First-principles data

Formula	Space group	Functional	Calculated least direct gap [eV]	Calculated band gap with spin-orbit coupling [eV]	Calculated least direct gap with spin-orbit coupling [eV]
Au1 Ba1 La1 Se1 Te2	#63	hybrid DFT (HSE06)	1.73	1.33	1.57